{"compound": "GaN(10-10)-supported W_6 cluster (bare support)", "system": "putative global minimum, unreacted with the surface", "method": "PBEsol", "remark": "the same calculation in r2SCAN+rVV10 missed its lab check; the intact adatom is only metastable; a larger cell may hold a lower, longer shape; rests on an intact structure that is metastable against reacting with the surface", "detachment energy of one atom to an isolated adatom [eV]": 2.62}
{"compound": "Au_5 on F-terminated TiN(111), F filling every site of the next N layer", "system": "putative global minimum, unreacted with the surface", "method": "RPBE", "remark": "the same calculation in r2SCAN+rVV10 missed its lab check; the intact adatom is only metastable; a larger cell may hold a lower, longer shape; rests on an intact structure that is metastable against reacting with the surface; the program warned about an electronic state; a cluster changed between flat and heaped in this method; the heaped form may be barely stable, or a saddle; an idealized termination", "detachment energy of one atom to an isolated adatom [eV]": 1.83}
{"compound": "clean m-WO3(001) surface with an adsorbed Rh_6 cluster", "system": "putative global minimum, unreacted with the surface", "method": "PBEsol", "remark": "the same calculation in r2SCAN+rVV10 missed its lab check; may include a change of the surface itself", "detachment energy of one atom to an isolated adatom [eV]": 0.92}
{"compound": "Pd_n (n = 6) on O-precovered W(110) (½ ML O in threefold hollows, 2×1 periodicity)", "system": "putative global minimum, unreacted with the surface", "method": "r²SCAN+rVV10", "remark": "this method missed its lab check; a larger cell may hold a lower, longer shape; rests on an intact structure that is metastable against reacting with the surface; the flat form isn't level", "detachment energy of one atom to an isolated adatom [eV]": 0.10, "reaction energy for dissociation into adsorbed fragments of 4 and 2 atoms [eV]": -0.30, "reaction energy for dissociation into adsorbed fragments of 3 and 3 atoms [eV]": -2.05}